amorphous InGaZnO₄ with a low mass density of 5.53 g cm⁻³, O atom (bonded to 1 In, 1 Ga and 2 Zn at 1.83 to 2.19 Å), defect-free, quenched sample 8 by r2SCAN (remark: such values missed their lab check; a learned potential made the glass) => nuclear quadrupole coupling constant C_Q of ¹⁷O -2.25 MHz, quadrupolar asymmetry parameter ηQ 0.45
amorphous InGaO_x (In/Ga = 1/2), O atom (bonded to 1 In and 2 Ga; to 3 Ga without the defect; 2.80 Å from the defect) at interstitial H (charge -1; as H on metal; nearest metals Ga at 1.5 Å, Ga at 2.2 Å, Ga at 2.8 Å, Ga at 3.1 Å and Ga at 3.7 Å) by HSE06 on r²SCAN geometries (remark: such values missed their lab check; a learned potential made the glass; usually not the lowest form at this charge; includes a lasting rearrangement of the glass; the sign means little, as η is near 1) => nuclear quadrupole coupling constant C_Q of ¹⁷O -4.65 MHz
Si(100)-(2×1):H with one H per dimer atom, etch step (*Si)2(*SiH)SiF + HF(g) + H2O(g) → (*Si)2SiF2 + *SiH2 + H2O(g) (HF breaking the Si-Si dimer bond, with H2O as the proton's relay; doped with P; P in place of a subsurface Si, two bonds from the site), 1.18 nm² cell by r²SCAN+rVV10 (remark: a state is metallic, and so sensitive to the k-mesh; the saddle covers only part of the step) => Si-F distance at the transition state (a bond that the reaction forms) 1.67 Å, O-H distance at the transition state (a bond that the reaction forms) 1.01 Å, Si-H distance at the transition state (a bond that the reaction forms) 2.06 Å, fluorine–hydrogen separation in the transition state for the bond that breaks 1.55 Å, oxygen–hydrogen separation in the transition state for the bond that breaks 1.06 Å, TS bond distance of the Si–Si bond cleaved in the reaction 3.21 Å
clean (2×4)-reconstructed (001) surface of InP with mixed dimers, reaction Al(CH3)3(g) → Al(CH3)2* + CH3* (dissociative adsorption; Al(CH3)2 goes to the P atom and CH3 to the In atom) at the two atoms of one dimer (bare In and bare P), 2.77 nm² cell by transition-state theory on rev-vdW-DF2//r²SCAN+rVV10 (remark: r2SCAN+rVV10 missed its lab check on barriers) => log10(rate/s⁻¹) per free site from the gas at 1 Torr, 700 °C 4.4